Calculated properties

crystal, symmetry, case, functional, remark, result
RhMn5, "P-62m, No. 189", "(10-10) surface, 15.1 Å film", HISS, -, calculated bandgap energy 0.00 eV
V4CrW, P2/m, -, HSE06, -, mean atomic volume 13.2 A^3/atom
Co3Si, "I4/mmm, No. 139", -, HSE06, -, net spin moment 1.24 Bohr magnetons per atom
Pd5Ge, "C2/m, No. 12", -, r2SCAN, -, D(E) averaged from about 0.4 eV below to about 0.4 eV above E_F 0.652 states/eV per atom
ordered Cs1.5Rb0.5KSb, "P3m1, No. 156", -, LDA, doubtful: the gap is so narrow that the bands may be inverted, m_h* (harmonic average over directions) 1.099 m_e
ZnCoIr2, "P4mm, No. 99", -, PBEsol, -, C12 111.0 GPa; C13 193.3 GPa; C33 273.8 GPa; C44 151.5 GPa; highest spin magnetic moment among all atomic sites 1.069 μ_B; VRH Poisson's ratio 0.279
Al3ZnMg3Ge2, "P31m, No. 157", "neutral Zn-on-Al antisite (ZnAl), 27-atom cell, from the pure elements", HSE06, doubtful: it includes the strain energy of another functional's geometry, ΔE_f -0.10 eV
ordered Sc4FeIn1.5Ga1.5, "I4/mmm, No. 139", -, PBEsol, -, D(E) averaged from about 0.4 eV below to about 0.4 eV above E_F 0.591 states/eV per atom; highest zone-center phonon frequency of the computed cell 304.7 cm-1; alloy formation enthalpy from the P4/mmm parent compounds Sc4FeGa3 and Sc4FeIn3 26.98 meV/atom